Computed values

Formula & Symmetry & System & Method & Remark & Result \\
\hline
La$_6$Pd$_9$Au$_3$SiSb$_{11}$ & C222 & - & PBEsol & - & density of states within about 0.4 eV of the Fermi level 0.371 states/eV per atom \\
Ba$_2$Ca$_2$As$_2$O & I4/mmm & neutral antisite Ca on the Ba sublattice, vs. pure elements, 35 atoms/cell & SevenNet-l3i5+D3(BJ) (machine-learned potential) & - & formation energy 0.12 eV \\
Fe3Co4Pt & I4/mmm & neutral Co-on-Pt antisite, 32-atom cell, from the pure elements & vdW-DF2 & doubtful: it includes the strain energy of another functional's geometry & formation energy -0.19 eV \\
LuSeO$_3$Cl & Pnma & - & r²SCAN+D4 & - & calculated band gap 4.89 eV \\
NiAgSe$_3$ & - & (010)-oriented film, thickness ≈ 12 Å, indices referred to the ordered cell, Te substituted for the outermost Se & PBEsol & - & density of states within about 0.2 eV of the Fermi level 0.652 states/eV per atom \\
dititanium carbide (Ti$_2$C) & P$\bar{3}$m1 & (11$\bar{2}$0) facet, thickness t = 9.1 Å & PBEsol & - & surface energy 2.87 J/m2 \\
FePt$_3$Ni$_4$ & Immm & - & SevenNet-0 (machine-learned potential) & - & shear modulus (Hill average) 64.46 GPa; Young's modulus (Hill average) 175.5 GPa; Poisson's ratio (Hill average) 0.361; longitudinal speed of sound in a polycrystal 4.585 km/s; transverse speed of sound in a polycrystal 2.138 km/s; elastic Debye temperature 305.7 K \\
CoAl & P213 & (001) surface, 4.5 Å film & EAM (force field) & doubtful & surface energy 2.08 J/m2 \\
TiPt$_2$(010) & Immm & thickness t = 11.3 Å & vdW-DF-cx & - & work function 4.66 eV \\
MgZn$_2$S$_3$ & P31m & Cl-on-S substitution (next to 4 Zn), on 1 of 18 sublattice sites & PBEsol & - & calculated widest gap near the Fermi level 2.234 eV; calculated gap between filled and empty levels 0.000 eV \\
Rb2TeO2F4 & I4/m & (101) surface, 5.1 Å film & r2SCAN & - & calculated band gap 4.27 eV \\
MoMnIrSi(110) & F$\bar{4}$3m & thickness t = 6.3 Å & TM & doubtful & work function 4.60 eV \\
hafnium germanate (HfGeO$_4$) & C2/c & In-on-Hf substitution, on 1 of 4 sublattice sites & PBEsol & doubtful: it relaxed to a cell whose proportions differ from the given one's by over 8% & calculated widest gap near the Fermi level 3.552 eV; calculated gap between filled and empty levels 0.000 eV \\
CoNiCu4 & Cm & (010) surface, 4.9 Å film & r2SCAN & - & work function 4.44 eV \\
rubidium copper trichloride (RbCuCl$_3$) & C2/c & neutral Rb vacancy, vs. pure elements, 40 atoms/cell & HSE06 & doubtful: it includes the strain energy of another functional's geometry & formation energy 5.57 eV \\
PtPd$_2$Ni$_4$ & R3m & - & EAM (force field) & - & lowest optical phonon at the zone centre (negative if imaginary) 40.13 cm⁻¹ \\